Formula; Space group; Case; Method; Remark; Result
In-Ga-Zn oxide (amorphous, 1:4:1 metal atomic ratio); -; "Ga atom (neighbours O at 1.81, 1.81 and 1.87 Å; nearest metal Ga at 3.14 Å; 1.75 Å from the defect) with the most spin in its sphere at an O vacancy (charge +1; the missing O was bonded to 3 Ga; nearest metals Ga at 1.7 Å, Ga at 2.1 Å, Ga at 2.4 Å, Ga at 3.4 Å and In at 3.6 Å)"; r²SCAN; "a learned potential made the glass; this form is never the stable one in HSE06"; "spin-up minus spin-down s-electron count in the atomic PAW sphere 0.054 electrons; atomic p spin population (PAW sphere) 0.075 electrons; d-orbital spin population in the atom's PAW sphere 0.010 electrons"
bare (0001) face of ruthenium; -; "dicarbonyl(cyclopentadienyl)cobalt adsorbed on a full inhibitor layer of aniline (bound by aniline → C6H6N* + ½ H2; 1.9 per nm²), less one molecule per cell,, 1.57 nm² surface unit cell"; rev-vdW-DF2//r2SCAN+rVV10; not checked against measurements; adsorption energy of the intact molecule, negative when bound -3.48 eV
Cl⁻ formation from gas-phase SiF₂ClI⁻ by neutral loss of SiF₂I; -; -; ωB97M-V//ωB97X-D3(BJ); not checked against measurements; ΔE_diss(0 K) 2.23 eV
ZnO; -; zinc-site germanium (Ge_Zn), charge +2, defect conc. 1E20 cm-3, w/o free-carrier scattering; PBEsol (partly with r2SCAN force constants) + T-matrix and Boltzmann transport; the same calculation in r2SCAN missed its lab check on dopants that give free carriers; "mean rate of pure mass-difference scattering of phonons by defects at 1.5 THz 0.014 ns⁻¹; mean rate of pure mass-difference scattering of phonons by defects at 2 THz 0.056 ns⁻¹; mean rate of pure mass-difference scattering of phonons by defects at 3 THz 0.75 ns⁻¹; mean rate of pure mass-difference scattering of phonons by defects at 4 THz 0.85 ns⁻¹"
gaseous (bis(trimethylsilyl)amido)diethylindium (InEt2(hmds)); -; "C atom (bonded to 2 H, C and In; one of 2 alike), free molecule"; r2SCAN on r2SCAN+rVV10 geometries; -; "ground-state Bader charge of C -0.37 e; QTAIM charge of C in the presence of the core hole, including the hole's charge -1.15 e"
CaF2; Fm-3m; Sb on Ca's site, in the growth that favours it most, with chemical potentials relative to the elements of 0 eV for Sb and -6.09 eV for Ca; r2SCAN with HSE06 band edges; "an unsure finite-size correction; not checked against measurements"; charge-state -3 formation energy (EF at the VB maximum) 24.58 eV
the reaction Al(CH3)3* + TiCl4* → Al(CH3)3Cl* + TiCl3* on Al-terminated Al3Ti(110); -; -; optB88-vdW//rev-vdW-DF2; "the same calculation in rev-vdW-DF2 missed its lab check; further bonds break past the saddle"; energy barrier measured from the isolated adsorbed reactants 1.34 eV
gas-phase dissociation InMe2(CH2tBu) → InMe2 + CH2tBu; -; -; ωB97M-V//ωB97X-D3(BJ); not checked against measurements; bond dissociation energy at 0 K 2.65 eV
zinc blende SiGe; -; interstitial nickel atom (Niᵢ), alloy with ordered site occupancies, in the most stable geometry found along its diffusion pathway; r²SCAN; not checked against measurements; "minimum principal component of the elastic dipole tensor for q = 0 (positive = expansive) 2.1 eV; intermediate eigenvalue of the elastic dipole tensor in charge state 0 (positive for lattice expansion) 2.1 eV; largest principal value of the elastic dipole tensor in charge state 0 (positive for lattice expansion) 4.8 eV"
low-density amorphous InGaZnO₄ (5.24 g/cm³); -; "Zn atom (neighbours O at 1.90, 1.92 and 1.93 Å; H at 1.79 Å; nearest metal In at 2.94 Å; 1.79 Å from the defect) at interstitial H (charge -1; as H on metal; nearest metals Zn at 1.8 Å, In at 1.9 Å, In at 2.8 Å, Ga at 2.8 Å and In at 3.1 Å)"; r²SCAN; "not checked against measurements; a learned potential made the glass; usually not the lowest form at this charge; without the cell's charged background, about 0.2 eV higher per unit of positive charge; with the core hole its sign may differ"; "initial-state Zn 1s binding energy relative to the average for zinc in the defect-free film -0.06 eV; initial-state zinc 1s core-electron binding energy minus that of the same atom without the defect -0.10 eV"
H⁻ production by DEA to gas-phase LaH₂(OH) with LaH(OH) as the neutral fragment; -; -; PBE0-D3(BJ)//ωB97X-D3(BJ); not checked against measurements; thermodynamic energy threshold E_thr at 0 K 2.14 eV
Ru-doped Nb(110) (one substitutional Ru in the topmost layer); -; -; rev-vdW-DF2; -; "Ru height above the topmost atoms of the clean surface -0.23 Å; Ru off-centering distance 0.23 Å; closest ruthenium–niobium contact distance 2.58 Å; Bader charge on Ru -1.12 e; largest host-lattice atomic displacement u_max 0.05 Å"
isolated neutral Co–Ni atom pair; -; lowest-energy state found, zero impact parameter, as a function of c.m. collision energy; scalar-relativistic MP2; "not checked against measurements; less sure, as one determinant describes the pair poorly"; "internuclear separation at closest approach for E = 1 eV 1.586 Å; internuclear separation at closest approach for E = 3 eV 1.502 Å; internuclear separation at closest approach for E = 100 eV 0.929 Å"
In-Ga-Zn oxide (amorphous, 5:1:6 metal atomic ratio); -; O atom (of those within 4 Å) whose 1s level changes most at an O vacancy (charge +2); HSE06 on r2SCAN geometries; "such values missed their lab check; a learned potential made the glass; some sites aren't minima in HSE06; some sites include a lasting rearrangement of the glass"; "absolute value of C_Q(¹⁷O), averaged over 16 sites 3.73 MHz; smallest magnitude of C_Q = e²qQ/h for ¹⁷O among 16 sites 1.14 MHz; maximum magnitude of the ¹⁷O quadrupolar coupling constant C_Q over 16 sites 5.99 MHz; 1σ scatter of absolute ¹⁷O C_Q values over 16 sites 1.47 MHz"
dissociative electron attachment to gas-phase ZnCl(OH) yielding Zn(OH)⁻ + Cl; -; -; CCSD(T)//ωB97X-D3(BJ); not checked against measurements; thermodynamic energy threshold E_thr at 0 K 2.99 eV
amorphous SiN:H network in which H makes up 20% of the atoms (Si₄₄N₆₂H₂₆ cell); -; reaction Si-N + HF → Si-F + H-N of one molecule with one Si-N bond, scission of a representative 1.8 Å bond, with 4 N around the attacked silicon and 3 Si around the leaving nitrogen, whose other bonds lie 113° and 140° from it; r2SCAN+rVV10; "the glass is a bond-switching model; the attacked bond doesn't fully break"; ZPE correction to the reaction energy (from the gas-phase molecule and pristine glass) 0.14 eV
one Hf atom on a substrate-free 1T-PtS₂ single layer with an isolated S vacancy in the upper atomic plane of S; -; binding site reached from above, in-plane periodic sheet, 47 atoms per cell excluding the adatom; HSE06+rVV10 on r2SCAN+rVV10 geometries; -; "highest occupied level relative to vacuum on the atom side -6.27 eV; lowest unoccupied eigenvalue aligned to the electrostatic vacuum potential on the atom's side -4.02 eV"
Ru adatom on Rh(110); -; -; transition-state theory on RPBE with PBEsol's prefactor; "the same calculation in r2SCAN+rVV10 missed its lab check on barriers; functionals disagree on its spin"; "surface-diffusion hop rate per path, lowest-barrier direction, 25 °C 3700 s⁻¹; surface-diffusion hop rate per path, lowest-barrier direction, 100 °C 190000 s⁻¹; surface-diffusion hop rate per path, lowest-barrier direction, 250 °C 1.8e+07 s⁻¹; surface-diffusion hop rate per path, lowest-barrier direction, 400 °C 2.1e+08 s⁻¹"
rutile GeO₂; P4₂/mnm, No. 136; germanium-site aluminum (Al_Ge); HSE06; -; "dNN(Al–O) at q = 0 1.83 Å; distance of the Al atom from the lattice site, charge 0 0.09 Å; dNN(Al–O) at q = -1 1.89 Å; distance of the Al atom from the lattice site, charge -1 0.00 Å"
F-doped InGaZnO₄ (R3m, 1.56% of O sites, 7.7×10²⁰ cm⁻³); -; crystal with Ga and Zn in separate layers, periodic array of neutral dopants, site beside 1 Ga and 3 Zn, at the undoped r2SCAN lattice, site symmetry 3m; r²SCAN; "not checked against measurements; another form is close in energy, and other methods may prefer it"; "fractional change in the c lattice constant if the supercell were relaxed 0.333 %; lattice strain perpendicular to the c axis upon cell relaxation 0.090 %; relative change in lattice parameter per unit dopant concentration 2.23 Å^3; calculated ΔEg from dopant-induced strain only -0.024 eV"
amorphous ternary oxide containing indium and gallium in a mole ratio of 1 to 1; -; "In atom (with a share of the trapped electrons; neighbours O at 2.06, 2.20, 2.32, 2.38 and 2.46 Å; nearest metal In at 2.96 Å; 2.99 Å from the defect) at interstitial H (charge -1; as a hydroxyl; nearest metals In at 2.4 Å, In at 2.5 Å, Ga at 2.8 Å, In at 2.9 Å and In at 3.0 Å)"; r2SCAN ΔSCF; "not checked against measurements; a learned potential made the glass; it may ionize in a larger cell; metals trap two of the electrons, and in HSE06 such forms are almost never as stable as charge +1; includes a lasting rearrangement of the glass; without the cell's charged background, about 0.2 eV higher per unit of positive charge"; In 3d core-level binding energy shift relative to the In average in the defect-free film -0.70 eV
amorphous Al₂O₃ surface bearing 7.2 OH groups per nm²; -; "isopropoxodimethylaluminium adsorbed on a full inhibitor layer of (dimethylamino)trimethylsilane (bound by SiMe3(NMe2) + H* → SiC3H9* + C2H7N; 2.7 per nm²), less one molecule per cell,, 1.11 nm² surface unit cell"; transition-state theory on optB88-vdW//r2SCAN+rVV10; "not checked against measurements; one patch of a glass that a learned potential made; the slab has a lower form; with estimated vibrations"; "Arrhenius desorption activation energy of the intact molecule at 250 °C 2.37 eV; log10 of the rate constant for non-dissociative desorption in s⁻¹ at 150 °C -7.6; log10 of the rate constant for non-dissociative desorption in s⁻¹ at 250 °C -2.2; log10 of the rate constant for non-dissociative desorption in s⁻¹ at 350 °C 1.4"
CH₃NH₂/NiSi(010) (Ni/Si-terminated, axis convention b < a < c); -; -; rev-vdW-DF2; -; "minimum adsorbate–surface N–Si distance 1.96 Å; d_C–H of the adsorbed species 1.10 Å; d_C–N of the adsorbed species 1.49 Å; maximum N–H bond distance in the adsorbate 1.04 Å"
BN; F4̄3m, No. 216; nitrogen-site fluorine (F_N), charge +2, defect conc. 1E20 cm-3, w/o free-carrier scattering; r2SCAN + T-matrix and Boltzmann transport; "this method missed its lab check on dopants that give free carriers; the defect's scattering is probably a little low"; "kL (T = 200 K) 694 W/mK; kL (T = 400 K) 351 W/mK; kL (T = 600 K) 280 W/mK"